DFT results

We ran LAK on r²SCAN geometries on a Zn atom (neighbours O at 1.92 and 2.00 Å; nearest metal Zn at 2.74 Å; 1.84 Å from the defect) with the most spin in its sphere at an O vacancy (charge +1; the missing O was bonded to 1 Ga and 2 Zn; nearest metals Zn at 1.8 Å, Zn at 2.6 Å, Ga at 3.5 Å, Zn at 3.6 Å and Zn at 3.6 Å) in non-crystalline InGaZnO4 (remark: a learned potential made the glass; it may ionize in a larger cell; this form is never the stable one in HSE06) and found that its site-projected s spin magnetisation (PAW sphere) is 0.161 electrons, its p-electron spin moment of the atom within its PAW sphere is 0.067 electrons and its atomic d spin population ρ_d within the PAW radius is -0.004 electrons. When the Ti(OH)3-OTi(OH)3 + HF2⁻ + NH4⁺ reaction (aqueous, Ti-O cleavage, TiO2 cluster model) (with 3 extra waters treated explicitly, 1 mol L⁻¹ preassembled etchant, metal first coordinates the incoming group) is calculated with PBE0-D3(BJ)/SMD//B3LYP-D4 (remark: this method missed its lab check; the metal has fewer neighbors than in many solids, so may react far more easily than its film; the metal may hold too few waters; ωB97M-V's barriers on metals are below measured ones; forms with a further bridge, which can be much lower, were left out), the Gibbs free energy barrier at 25 °C (largest rise from the reactants or any preceding minimum) is 54.8 kJ/mol and the base-10 logarithm of the per-bond Eyring rate in s⁻¹ at 25 °C and a pre-associated etchant concentration of 1 mol L⁻¹ is 3.2. When an O atom (bonded to 3 In; 3.52 Å from the defect) at an O vacancy (charge 0; the missing O was bonded to 4 In; nearest metals In at 1.6 Å, In at 1.8 Å, In at 2.4 Å, In at 2.5 Å and In at 3.7 Å) in amorphous In2O3 is calculated with DFT (r2SCAN) (remark: not checked against measurements; a learned potential made the glass; with the core hole its sign may differ), the O 1s BE shift (initial state only) vs. mean O BE of the defect-free film is -0.28 eV and the initial-state chemical shift of the O 1s XPS binding energy from the same atom's defect-free value is 0.01 eV. We ran RPBE on r²SCAN geometries on one impact of a neutral 25 eV Ar atom on amorphous SiO2 with free OH at a surface density of 1.4 groups/nm² (incident along the normal, on a line that passes 1.52 Å from O 3.6 Å below the top and 1.12 Å from O 6.3 Å below the top, slab at 0 K, at the moment of the greatest force on the projectile) (remark: not checked against measurements; one trajectory, not a mean; a learned potential made the glass) and found that its potential energy relative to the slab at rest and the projectile at infinity is 15.78 eV. We ran LAK + a wind-force scattering model on the jump of one matrix silicon atom into an adjacent vacant silicon site in IrSi [#62] (hop length 3.61 Å, hop vector (0.14, -0.5, -0.5) in units of the lattice vectors a, b, c) (remark: the same calculation in r2SCAN missed its lab check; the crystal distorts easily, so it may depend on the cell; may depend on the cell's size; its sign is often wrong in transition metals) and found that its electron-wind parameter K = ρZ_wind for I ∥ jump vector, counted negative when the wind drives the atom along the electron flow is 327 μΩ cm. When the gas-phase protolysis IrCl3 + HI → IrCl2I + HCl is calculated with r²SCAN-D4//ωB97X-D3(BJ) (remark: the same calculation in ωB97M-V missed its lab check on transition metals' reaction enthalpies; strong spin-orbit coupling is left out), the enthalpy of reaction at 298 K is -51.6 kJ/mol. We ran r²SCAN-D4//PBE0-D3(BJ) on the gas-phase reaction InMe2(NHEt) → InMe2(NH2) + C2H4 (remark: not checked against measurements) and found that its reaction enthalpy at 298 K is 69.1 kJ/mol. We ran r²SCAN+rVV10 on Au_4/Ge(100)-p(2×2), clean, asymmetric dimers (most favorable adsorption geometry found, cluster unreacted with the surface) (remark: this method missed its lab check; rests on an intact structure that is metastable against reacting with the surface; the flat form isn't level) and found that its energy per atom relative to the bulk metal is 0.47 eV, its average binding energy per atom of the supported cluster, free-atom reference (positive = bound) is 3.34 eV and its energy cost of dividing into two surface-bound clusters with 2 and 2 atoms is 0.47 eV. When gaseous Si(O)MeCl (name: chloro(methyl)oxosilicon) is calculated with ωB97M-V without VV10//ωB97X-D3(BJ) (remark: not checked against measurements), the mean static electronic polarizability ⟨α⟩ is 7.96 Å³. When an O atom (bonded to 3 In and 1 Zn; 3.44 Å from the defect) at interstitial H (charge +1; as a hydroxyl; nearest metals Zn at 2.4 Å, Zn at 2.6 Å, Zn at 2.6 Å, In at 2.7 Å and Zn at 2.8 Å) in a-In-Zn-O (cation ratio In:Zn = 1:2) is calculated with HSE06 on r²SCAN geometries (remark: such values missed their lab check; a learned potential made the glass), the ¹⁷O QCC (C_Q) is 2.49 MHz. When a W(i) center in trigonal YOF is calculated with hybrid DFT (HSE06) (remark: a lower state may be missing; this method missed its lab check on levels), the PL band width W(300 K) for electron capture by the +3 state is 0.60 eV. We ran r²SCAN+rVV10//rev-vdW-DF2 on H2O* → OH* + H* on Co/Si-terminated CoSi(100) (remark: not checked against measurements; the energy of spin polarization is rev-vdW-DF2's; the slab's lower magnetic state isn't used) and found that its reaction energy relative to isolated adsorbed species, without coadsorbate interactions is -0.42 eV. We ran r²SCAN+rVV10//rev-vdW-DF2 on H transfer to the surface, SiH3OC(CF3)(CHC(CF3)(O))* → SiH2OC(CF3)(CHC(CF3)(O))* + H*, on Ir(211) (remark: not checked against measurements; a pose with a barely broken bond is lower) and found that its reaction energy relative to isolated adsorbed species, without coadsorbate interactions is -2.02 eV. When an isolated neutral Sn–Bi atom pair (lowest electronic state found, relative to the separated-atom limit) is calculated with scalar-relativistic r²SCAN (remark: not checked against measurements), the interaction energy at a separation of 0.9 Å is 577.7 eV, the interaction energy at a separation of 1 Å is 366.9 eV and the interaction energy at a separation of 1.1 Å is 234.3 eV. When the dissociation of an isolated GaHBr molecule into GaBr and H⁻ upon capture of a free electron is calculated with CCSD(T)//ωB97X-D3(BJ) (remark: not checked against measurements), the thermochemical onset at 0 K is 0.24 eV. We ran DFT (r2SCAN) on an In atom (bonded to 5 O; to 4 O without the defect; 3.97 Å from the defect) at an O vacancy holding one H (charge +1; as H on metal; the missing O was bonded to 1 In and 2 Ga; nearest metals Ga at 2.1 Å, Ga at 2.5 Å, In at 3.1 Å, Ga at 3.2 Å and Ga at 3.6 Å) in a-In-Ga-O (cation ratio In:Ga = 2:1) (remark: not checked against measurements; a learned potential made the glass; without the cell's charged background, about 0.2 eV higher per unit of positive charge; with the core hole its sign may differ) and found that its In 1s BE shift (initial state only) vs. mean In BE of the defect-free film is 0.21 eV and its initial-state chemical shift of the In 1s XPS binding energy from the same atom's defect-free value is 0.13 eV. We ran ωB97M-V//ωB97X-D3(BJ) on the gas-phase dissociative ionization e⁻ + SbH2(OEt) → SbH(OEt) + H⁺ + 2 e⁻ (remark: not checked against measurements) and found that its thermochemical onset at 0 K is 16.18 eV. When HBr adsorbed on hydroxylated monoclinic HfO2(-111), with 2.3 terminal OH, 2.3 bridging OH and 2.3 H2O per nm² (coverage 0.76 per nm², reacted: split into Br (on Hf) and H (on O), 1 Br-H bond opened) is calculated with rev-vdW-DF2//r²SCAN+rVV10 (remark: not checked against measurements; other products may be lower), the reaction energy for chemisorption from the gas, with reaction at the surface (negative = exothermic) is -1.45 eV. When Ta [#229] (sheared along [11-1] on (112), cell otherwise free to relax) is calculated with DFT (r2SCAN), the Cauchy shear stress τ under 28% shear deformation is 12.0 GPa, the Cauchy shear stress τ under 31.5% shear deformation is 13.0 GPa, the Cauchy shear stress τ under 35% shear deformation is 13.8 GPa, the Cauchy shear stress τ under 38.5% shear deformation is 14.2 GPa, the Cauchy shear stress τ under 42% shear deformation is 14.3 GPa and the Cauchy shear stress τ under 45.5% shear deformation is 14.0 GPa. We ran rev-vdW-DF2 on the elementary step COH* + * → OH* + C* on Ni(111) and found that its d_TS(C-O), breaking bond is 1.96 Å, its rigid-slab imaginary frequency at the first-order saddle point, given as a positive number is 310 cm^-1, its q_Bader(ads) at the TS is -0.71 e and its ZPE correction to E_a,fwd is -0.05 eV. When the fourth intermediate in the aqueous cleavage of the Ge-Si bond of Ge(SiH3)F2-SiH3 (a cluster model of SiGe) by HF2⁻ (3 further explicit waters, etchant at 1 mol/L, associative path; at this point: with the bond broken and a new group on the center) is calculated with ωB97M-V/SMD//B3LYP-D4, the IAO net charge q(Ge) of the central atom is 1.47 e and the net atomic charge of the leaving Si from IAO population analysis is -0.27 e. When Hf0.5Zr0.5O2 in the polar orthorhombic Pca2_1 structure with La replacing 3.12% and Y replacing 3.12% of the cations, charge-balanced by vacancies on 1.56% of the O sites (no applied stress, one SQS realization with cell contents Hf15Zr15LaYO63) is calculated with DFT (LDA) (remark: not checked against measurements), the ε_∞ (mean) is 5.28. When an O atom (bonded to 1 In, 1 Ga and 1 Zn; 3.48 Å from the defect) at interstitial H (charge +1; as a hydroxyl; nearest metals Zn at 2.5 Å, Zn at 2.6 Å, Ga at 2.7 Å, In at 2.7 Å and In at 2.9 Å) in amorphous phase of In-Ga-Zn-O with 2:2:1 cation stoichiometry is calculated with DFT (r2SCAN) (remark: such values missed their lab check; a learned potential made the glass), the ¹⁷O QCC (C_Q) is 5.80 MHz and the EFG asymmetry parameter η is 0.31. We ran ωB97M-V//r²SCAN+rVV10 on the reaction Si2H6(g) + H* → SiH3* + SiH4(g) (exchange with a surface group; the molecule's Si atom gives one of its own H atoms to the leaving group, and takes the surface's) at a surface Ge atom next to Si on H-covered Si(001)-2×1 (2.36 nm² cell) (remark: not checked against measurements; a higher saddle may lie on the way) and found that its E_a from the adsorbed state is 1.98 eV, its E_TS − E(separated reactants) is 1.48 eV, its backward barrier from an intermediate is 2.24 eV and its overall activation energy, largest rise from any state to a later one, with desorption included is 1.98 eV.